First-principles data

Q: What does r²SCAN+rVV10 give for Cu3In2GaSe6 (space group C2)?
A: The energy to create one selenium vacancy on a crystal facet is 1.73 eV.

Q: What does r²SCAN+rVV10 give for GaHfSe3 (space group P-3m1) (element: Se)?
A: The energy to create one selenium vacancy on a crystal facet is 4.09 eV.